Computed values

Task: estimate the PET-OMat-S (machine-learned potential) result for ordered Sc0.5Al0.5N (P3m1).
Answer: bulk modulus 156 GPa

Measurements on SnO2 (P42/mnm) find a bulk modulus of 200 GPa (cassiterite, isothermal).
Q: What does DFT (r2SCAN) give for rutile SnO2 (P4_2/mnm) (Pnnm starting model)?
A: The bulk modulus is 207 GPa.

Q: What does MACE-MPA-0 (machine-learned potential) give for RuCoNiAl6 (P3m1)?
A: The bulk modulus is 109 GPa.

Q: What does PET-OMAD-S (machine-learned potential) give for beta-Cu2HgI4?
A: The bulk modulus is 18 GPa.

Task: estimate the MACE-MPA-0 (machine-learned potential) result for TaNbP2 (Pmm2).
Answer: bulk modulus 190 GPa

Q: What does DFT-PBE give for NiRu (P4/mmm)?
A: The bulk modulus is 257 GPa.

Q: What does DFT-PBE give for YGaN2 (P4/mmm) (at 3 gigapascals)?
A: The bulk modulus is 166 GPa.

Task: estimate the SevenNet-0 (machine-learned potential) result for Ge6Si5C (P3m1).
Answer: bulk modulus 71 GPa

Q: What does MACE-MPA-0 (machine-learned potential) give for Pb3Si (R3m)?
A: The bulk modulus is 35 GPa.

Q: What does PET-OMat-S (machine-learned potential) give for CuCrAsI (R3m)?
A: The bulk modulus is 51 GPa.

Task: estimate the DFT (LDA) result for MoAs (I4_1md) (keeping the NbAs lattice).
Answer: bulk modulus 148 GPa

Task: estimate the MACE-MPA-0 (machine-learned potential) result for CaHfRu4Ge4 (C2/m).
Answer: bulk modulus 123 GPa

Task: estimate the rVV10 result for ordered W0.25Mo0.75Te2 (P-6m2).
Answer: bulk modulus 40 GPa

Task: estimate the MACE-MPA-0 (machine-learned potential) result for GaInAsSb (R3m).
Answer: bulk modulus 48 GPa

Q: What does SevenNet-l3i5 (machine-learned potential) give for MnCoPd3Pt3 (P-4m2)?
A: The bulk modulus is 192 GPa.

Task: estimate the MACE-MPA-0 (machine-learned potential) result for WNi2Al (Fm-3m).
Answer: bulk modulus 198 GPa

Task: estimate the PET-MAD-S 1.6+D3(BJ) (machine-learned potential) result for GeSSe (P3m1).
Answer: bulk modulus 39 GPa

Task: estimate the SevenNet-0 (machine-learned potential) result for CoNi2Ge6 (I4/mmm).
Answer: bulk modulus 104 GPa

When SiC (cubic, F-43m) is measured, the bulk modulus is 210 GPa (polycrystal, 293 K).
Q: What does DFT (LDA) give for SiC (P-6m2)?
A: The bulk modulus is 207 GPa.

Q: What does DFT (r2SCAN) give for AuAlGa (F-43m)?
A: The bulk modulus is 109 GPa.

Q: What does DFT-PBEsol give for Mg3Cd (Pm-3m) (on the lattice of Mg3Tm)?
A: The bulk modulus is 18 GPa.

Task: estimate the MACE-MPA-0 (machine-learned potential) result for TaO2 (Pa-3).
Answer: bulk modulus 292 GPa

In experiments on Ge (Fd-3m), the bulk modulus is 76.8 GPa.
Q: What does DFT (LDA) give for diamond-cubic Ge?
A: The bulk modulus is 71 GPa.

Q: What does PET-MAD-S 1.6 (machine-learned potential) give for CsSr2AsI2 (P-6m2)?
A: The bulk modulus is 21 GPa.

Task: estimate the SevenNet-0 (machine-learned potential) result for TiGeO4 (Cmmm).
Answer: bulk modulus 191 GPa

Q: What does DFT-PBE give for GeSi8C (Imm2)?
A: The bulk modulus is 96 GPa.

Task: estimate the DFT (r2SCAN) result for Ba2OsAlO6 (Fm-3m) (remark: not the ground state).
Answer: bulk modulus 180 GPa

Task: estimate the PET-MAD-S 1.6 (machine-learned potential) result for Zn4SSe2Te (P3m1).
Answer: bulk modulus 59 GPa

Q: What does PET-OMat-S (machine-learned potential) give for Co12ZnAl3 (P4/mmm)?
A: The bulk modulus is 173 GPa.

In experiments on Ti (Im-3m), the bulk modulus is 89.6 GPa (β, adiabatic, just above the transformation temperature to the β-phase).
Q: What does EAM (force field) give for Ti (Im-3m) (remark: doubtful: the cell is unstable against strain in DFT)?
A: The bulk modulus is 113 GPa.

Task: estimate the DFT (LDA) result for PdAu4Cu3Sn4 (C2/m).
Answer: bulk modulus 126 GPa

Q: What does PET-OMat-S (machine-learned potential) give for CoPt2Si6 (I4/mmm)?
A: The bulk modulus is 149 GPa.